Calculated properties

The recoil ejection of SiI from the surface of (111) face of silicon with I at a coverage of 2.6 nm⁻² substituting for H in an original termination of one H per outermost atom (COM kick to SiI along the outward normal, 3 Si-Si bonds to slab, group's Si at depth 2.48 Å from topmost atom, A_cell = 1.15 nm², T = 0 K) was studied in HSE06 on r2SCAN geometries (remark: the same calculation in r2SCAN missed its lab check on differences between elements' cohesive energies), where its neutral SiI removal energy at frozen geometry equals 6.44 eV.
Within DFT (r2SCAN), an O atom (bonded to 3 Ga; 2.21 Å from the defect) at an O vacancy holding one H (charge +1; as H on metal; the missing O was bonded to 2 Ga and 1 Zn; nearest metals Ga at 1.5 Å, Ga at 2.1 Å, Zn at 2.3 Å, Ga at 3.3 Å and Ga at 3.4 Å) in amorphous Ga-Zn oxide (Ga:Zn = 1:1) (remark: such values missed their lab check; a learned potential made the glass) is found to have an electric quadrupole coupling constant C_Q of the O-17 nucleus of 6.39 MHz and a η (EFG) of 0.26.
Within HSE06 ΔSCF on r2SCAN geometries, the Li_Ga–Liᵢ center in monoclinic Ga₂O₃ (charge -1, on the Ga site with 6 O at 1.94 to 2.08 Å, atom: Li with 6 O at 1.83 to 2.37 Å and 1 Li at 2.16 Å, part of the defect) (remark: such values missed their lab check, which had only other elements) is found to have a Li 1s core-level shift with respect to Li_Ga in the -2 charge state of 0.79 eV.
Within r2SCAN+rVV10, the band of the bend of OH bonded to Hf and three Mg (one mode per cell) at the reacting site after the step O-H* + Hf(NMe2)4 → O-Hf(NMe2)3* + HNMe2 on hydroxylated MgO(111) surface (13.1 bridging OH/nm²) (supercell cross-section 0.9 nm²) (remark: not checked against measurements; the product may have lower forms) is found to have an infrared intensity I_⊥ (per cell, field perpendicular to the surface plane) of 43 km/mol.
F on O's site next to N on O's site in ZrSiO4 (space group I41/amd) (charge +1, spin 1/2, about Cs symmetry) was studied in PBEsol on HSE06 geometries, where its total spin-up minus spin-down population of the F atoms equals 0.00 electrons, its total spin-up minus spin-down population of the N atoms equals 0.79 electrons, its total spin-up minus spin-down population of the O atoms equals 0.21 electrons, its total spin-up minus spin-down population of the Si atoms equals 0.01 electrons and its total spin-up minus spin-down population of the Zr atoms equals -0.01 electrons.
A Fe_Si center in Si₂CN₄ (space group Aea2) was studied in hybrid DFT (HSE06) (remark: this method missed its lab check on levels), where its zero-phonon line for hole capture in charge state -2 equals 3.84 eV, its lattice relaxation energy for hole capture by the -2 charge state equals 0.71 eV, its average phonon energy for hole capture in charge state -2 equals 110 meV, its Huang–Rhys factor (lower bound) for hole capture in the -2 charge state equals 6.5, its classical nonradiative hole-trapping barrier (defect charge -2 before capture) equals 3.45 eV and its peak photon energy emitted if hole capture by the -2 charge state is radiative equals 3.13 eV.
Within r2SCAN ΔSCF on r2SCAN+rVV10 geometries, a surface O atom (bonded to H and Hf, and to Al of the adsorbate; donating an H bond to O; level with the adsorbate-free surface's top heavy atom) beside reacted Al(NMe2)3 (turned into C6H19AlN3 (with H from the slab, on Hf and O)) on amorphous HfO₂ with 6.7 OH groups/nm² (adsorbed at an areal density of 0.84/nm²) (remark: its lab check passed, but had no case like this; one small patch, and a learned potential made the glass; other products may be lower) is found to have an O 1s BE (vs. E_vac of the adsorbate-free surface, one-point calibration to experiment) of 536.43 eV, an O 1s BE shift from the substrate signal of 2.09 eV, an initial-state term of ΔE_B(O 1s) relative to the substrate line of 0.92 eV and a ΔBE_final(O 1s) vs. substrate peak of 1.17 eV.
Within optB88-vdW//rev-vdW-DF2, CH₃ on the Si-terminated (10-12) surface of NbSi₂ precovered with 5.2 I/nm² (cell cross-section 1.53 nm^2) (remark: the same calculation in rev-vdW-DF2 missed its lab check on clean surfaces) is found to have an adsorption energy E_ads (negative = bound) of -2.59 eV and an E_ads − E_ads(clean surface), positive if weaker of -0.11 eV.
A Ga atom (bonded to 6 O at 1.87 to 2.17 Å) in In-Ga-O in the amorphous phase (In:Ga at. ratio 3:1) (sample 5, generated by quenching, no defect introduced) was studied in HSE06 on r2SCAN geometries (remark: such values missed their lab check; a learned potential made the glass), where its ⁷¹Ga quadrupole coupling constant (C_Q) equals 13.8 MHz.
Within r2SCAN+rVV10, the reaction O-SiCl3* + OH → O-SiCl2(OH)* + Cl (ligand's substitution by a radical; following O-H* + SiCl4 → O-SiCl3* + HCl; the grafted Si is bonded to one O of the surface) on α-cristobalite SiO2(101) with 4.9 single silanols per nm² (1.63 nm² cell) is found to have a vacuum-referenced highest occupied level of the unreacted slab of -8.24 eV, a lowest unoccupied orbital energy of the unreacted slab on the vacuum scale of -1.61 eV and a transition-state shift in the cell's outward dipole with respect to the surface before the reaction step of 0.17 e Å.
A Hg_Si center in zinc-blende Si₀.₅Ge₀.₅ (an ordered alloy, charge 0, spin 1, about C3v symmetry, nucleus: Hg with 4 Ge at 2.49 to 2.59 Å, part of the defect, 2.59 Å from the atom with the most spin) was studied in r2SCAN on HSE06 geometries (remark: the ground state is unsure), where its net spin within the atom's Voronoi cell equals 0.205 electrons.
Within transition-state theory on RPBE-D3(0) on r2SCAN+rVV10 geometries, one Si atom on free-standing graphene with a four-atom hole (one C and its three neighbours) (remark: not checked against measurements; bonds of the sheet break open; only between two bound sites, not for getting free; leaving the opening costs more; rough, by a factor of ten or more; no tunnelling) is found to have a lg(k_cross/s⁻¹) for the barrier through the sheet (from the landing site, 25 °C) of -6.6 and a lg(k_cross/s⁻¹) for the barrier through the sheet (from the landing site, 400 °C) of 4.1.
Within DFT (r2SCAN), a Zn atom (bonded to 3 O and 1 H; to 4 O without the defect; 1.88 Å from the defect) at an O vacancy holding one H (charge -1; as H on metal; the missing O was bonded to 4 Zn; nearest metals Zn at 1.9 Å, Zn at 1.9 Å, Zn at 2.0 Å, Zn at 2.5 Å and In at 3.0 Å) in In-Zn-O in the amorphous phase (In:Zn at. ratio 1:5) (remark: not checked against measurements; a learned potential made the glass; it may ionize in a larger cell; metals trap two of the electrons, and in HSE06 such forms are almost never as stable as charge +1; without the cell's charged background, about 0.2 eV higher per unit of positive charge; with the core hole its sign may differ) is found to have an initial-state zinc 1s core-electron binding energy minus its mean value in the film without defects of 0.61 eV and a change in the atom's initial-state Zn 1s binding energy on introducing the defect of 0.72 eV.
An O atom (neighbours Ga at 1.81 Å (which has 4 O), Ga at 1.88 Å (5 O), In at 2.16 Å (5 O); 2.51 Å from the defect) at an O vacancy holding one H (charge -1; as H on metal; the missing O was bonded to 1 In and 2 Ga; nearest metals Ga at 1.3 Å, Ga at 2.0 Å, In at 2.2 Å, Ga at 3.5 Å and Ga at 3.6 Å) in In-Ga-O in the amorphous phase (In:Ga at. ratio 1:5) was studied in DFT (r2SCAN) (remark: not checked against measurements; a learned potential made the glass; metals trap two of the electrons, and in HSE06 such forms are almost never as stable as charge +1; without the cell's charged background, about 0.2 eV higher per unit of positive charge; with the core hole its sign may differ), where its initial-state oxygen 1s core-electron binding energy minus its mean value in the film without defects equals -0.46 eV and its change in the atom's initial-state O 1s binding energy on introducing the defect equals -0.57 eV.
the gas-phase ligand exchange SiHCl(CH3)2 + Al(CH3)3 → SiH(CH3)3 + Al(CH3)2Cl was studied in transition-state theory with Eckart tunneling on ωB97M-V//ωB97X-D3(BJ) (remark: not checked against measurements), where its log10 of the ratio of reaction rate to collision rate at 100 °C in the high-pressure limit equals -17.1, its log10 of the ratio of reaction rate to collision rate at 200 °C in the high-pressure limit equals -14.7, its log10 of the ratio of reaction rate to collision rate at 300 °C in the high-pressure limit equals -13.2 and its log10 of the ratio of reaction rate to collision rate at 400 °C in the high-pressure limit equals -12.0.
Within binary-encounter-Bethe (BEB) theory on G0W0 levels//ωB97X-D3(BJ), gaseous YMe2(OH) (name: hydroxodimethylyttrium) (remark: not checked against measurements) is found to have a peak total electron-impact ionisation cross-section of 14.5 Å² and an electron ionization (EI) cross-section peak energy of 70 eV.
Within ωB97M-V/SMD//B3LYP-D4, the second intermediate in the aqueous cleavage of the Si-O bond of SiF3-OZr(OH)3 (a cluster model of a silicate of Zr) by HF (3 further explicit waters, etchant at 1 mol/L, associative path; at this point: adduct) is found to have a Si(central)–O(leaving) Wiberg index of 0.64, an IAO charge on the central Si atom of 2.06 e and an IAO charge on the leaving O of -0.84 e.
the ring opening of adsorbed cyclo[CH(CH₃)CH₂N(CH₃)₂SiO] to SiOCH(CH₂N(CH₃)₂)(CH₃)* on Ni(111) was studied in optB88-vdW//rev-vdW-DF2 (remark: not checked against measurements), where its ΔE_rxn (species adsorbed separately) equals 0.19 eV.
A Mgᵢ center in Ta₂AlC (space group P6₃/mmc) was studied in DFT (r2SCAN) (remark: not checked against measurements; it pushes an atom of Al off its site), where its heat of solution of Mg from bulk magnesium equals 2.99 eV.
The reaction O-H* + GeF4 → O-GeF3* + HF (first ligand exchange) on hydroxylated α-Al2O3(0001), with 15.3 bridging OH per nm² (1.37 nm² cell) was studied in r2SCAN+rVV10 (remark: not checked against measurements), where its E_ads before reaction (negative = bound) equals -1.54 eV, its net energy change from isolated reactants to isolated products equals -0.46 eV, its energy of reaction ΔE_r at the most favourable site studied (reactants and products both separated) equals -1.07 eV, its ΔE (separated reactants → adsorbed products, before desorption) equals -1.14 eV and its gaseous product desorption energy equals 0.68 eV.
Within ωB97M-V/C-PCM//B3LYP-D4, the scission of the Si-N bond of Si(OH)F₂-NHSiH₃ (a Si3N4 model cluster) by H₂PO₄⁻ in aqueous solution (1 M etchant, 3 more waters treated explicitly, associative channel) (remark: this method missed its lab check; the change with temperature is unreliable; ωB97M-V's Si-N barriers are far below those from measured etch rates) is found to have a log10 of the Eyring rate constant per bond (s⁻¹) at 80 °C and 1 M etchant of 7.9 and a log10 of the Eyring rate constant per bond (s⁻¹) at 160 °C and 1 M etchant of 6.8.
Within RPBE//r2SCAN+rVV10, the reaction NH2(g) + H* → NH3(g) (abstraction by a radical) at a surface N adatom on H-covered GaN(0001)-2×2 with N adatoms (1.05 nm² cell) (remark: not checked against measurements; the surface has already gained unpaired spins) is found to have a reactant adsorption energy (negative if bound) of -1.18 eV.
The removal of one surface atom as GeBr2(g) on H-terminated Ge(111) (one H per top Ge atom) with 4.8 H per nm² replaced by Br (1.25 nm^2 surface supercell) was studied in RPBE//r2SCAN+rVV10 (remark: not checked against measurements; an upper bound), where its removal energy at the easiest site found, with any ligands taken from the surface equals 2.04 eV.
Ta on Cu sites at the (211) twin boundary in θ-CuAl₂ (replacing Cu at the most compressed boundary site, coverage of one solute atom per 0.74 nm²) was studied in DFT (r2SCAN) (remark: not checked against measurements; the solute has traded sites with a host atom; the solute relaxes over 1 Å off that site), where its segregation energy from substitutional solution in the CuAl₂ bulk (negative when the solute is bound) equals -1.63 eV.
The etch step (*N)SiF3 + Cl(g) → *N• + SiClF3(g) (Cl• breaking the last Si-N back bond, from the Si side; once the site has reacted with 2 HF) on amorphous Si3N4 with 4.3 F and 4.3 NH per nm² (at a site where one Si atom starts bonded to F at 1.57, F at 1.58, F at 1.58, N at 1.67 Å, 1.16 nm² cell) was studied in HSE06-D3(BJ)//r2SCAN+rVV10 (remark: this method missed its lab check on barriers; a higher saddle may lie on the way; its edge-sharing tetrahedra may be unusually reactive; one patch of a glass that a learned potential made; one site of one small amorphous model; semilocal DFT tends to lower or remove radicals' barriers; the surface is metastable, as it has a lower form; without the halogen atom's spin-orbit coupling), where its E_TS relative to the separated reactants equals 0.13 eV.
Within DD-PBE0 on HSE06 geometries, the Li_Al–Ti_Al center in w-AlN (charge +1, spin 1, about C1 symmetry, nucleus: Al with 4 N at 1.87 to 1.89 Å, 4.61 Å from the atom with the most spin) (remark: the ground state is unsure; the isotropic part lacks core polarization) is found to have a ²⁷Al isotropic hyperfine coupling constant of -13.5 MHz and a ²⁷Al anisotropic hyperfine constant b (A∥ = a + 2b) of 0.65 MHz.
CdS:Cl (wurtzite, P6₃mc) with Cl replacing 2.78% of the S atoms (5.5×10²⁰ cm⁻³) (periodic doping, neutral charge state, lattice vectors held at pristine r2SCAN+rVV10 values, SOC off) was studied in DFT (r2SCAN) (remark: not checked against measurements), where its E_F − E_C (rigid-band approximation, undoped host at the same electron concentration) equals 0.946 eV and its D(E_F) for rigid bands of the pure host at matched electron density equals 1.3e+21 per eV per cm³.
An O atom (bonded to 3 In and 1 Ga; 2.54 Å from the defect) at an O vacancy with one H 2.0 Å away (charge -1; as H on metal; the missing O was bonded to 1 In and 2 Ga; the metals nearest to the vacant site are In at 1.5 Å, Ga at 2.0 Å, Ga at 2.6 Å, Zn at 3.3 Å and Ga at 3.4 Å) in non-crystalline In–Ga–Zn oxide with [In]:[Ga]:[Zn] = 2:3:1 was studied in HSE06 on r2SCAN geometries (remark: such values missed their lab check; a learned potential made the glass; it may ionize in a larger cell; metals trap two of the electrons, and in HSE06 such forms are almost never as stable as charge +1), where its electric quadrupole coupling constant C_Q of the O-17 nucleus equals -3.94 MHz.
An O atom (of a hydroxyl; neighbours Zn at 1.96 Å (which has 4 O), In at 2.18 Å (6 O); H at 0.979 Å; 0.98 Å from the defect) at interstitial H (charge +1; as a hydroxyl; nearest metals Zn at 2.4 Å, Zn at 2.5 Å, In at 2.6 Å, Zn at 2.6 Å and Zn at 3.0 Å) in In-Zn-O in the amorphous phase (In:Zn at. ratio 2:1) (broadening of 1 eV, energy axis shifted so the ZnO peak matches experiment) was studied in LAK with a full core hole on r2SCAN geometries (remark: such values missed their lab check; a learned potential made the glass), where its photon energy at which the O K-edge absorption cross section first reaches 0.25 Mb equals 533.32 eV, its O K-edge XAS centroid (528–548 eV) equals 539.09 eV, its O K-edge XAS peak position (1st of 2 peaks) equals 535.8 eV and its O K-edge XAS peak position (peak 2 of 2) equals 537.3 eV.
the reaction H2* + Cl* → HCl* + H* on Al-terminated RuAl(100) precovered with 5.6 Cl per nm² (cell cross-section 1.07 nm^2) was studied in harmonic transition-state theory on r2SCAN+rVV10//rev-vdW-DF2 (remark: the same calculation in rev-vdW-DF2 missed its lab check on clean surfaces' barriers; an adsorbed state may be short-lived; the search may have missed a lower arrangement of the layer), where its log10 of the reverse rate coefficient in s⁻¹ per surface site at 300 °C, for unit coverages of the reacting species equals 6.0.
The reaction Zr* + 4 F* + 3 CH3COOH(g) → Zr vacancy + ZrF(CH3COO)3(g) + 3 HF(g) at a top Zr atom (originally bonded to 6 F; already out on the surface, 6.4 Å from its lattice site) on fluorinated (-111) surface of monoclinic ZrO₂ with 18.0 F atoms per nm² (reconstructed surface, 1.33 nm² cell) was studied in r2SCAN+rVV10 (remark: this method missed its lab check on which materials etch; the surface has many rebuilt forms, and lower ones may exist; the surface is metastable, as it has a lower form), where its overall ΔE per removed atom equals 2.74 eV.
The reaction Se-Se + HF → Se-F + H-Se of one molecule with one Se-Se bond in amorphous As2Se3 (at one 2.33 Å bond picked as typical, with the attacked Se bonded to 1 Se and 1 As, and the leaving Se to 1 Se and 1 As at an angle of 103° to the bond) was studied in r2SCAN+rVV10 (remark: a learned potential made the glass), where its calculated Γ-point band gap of the cell before the molecule is introduced equals 1.24 eV, its calculated Γ–Γ gap of the periodic cell at the reactant-complex geometry equals 1.24 eV and its calculated cell bandgap at the Γ point after the reaction equals 1.28 eV.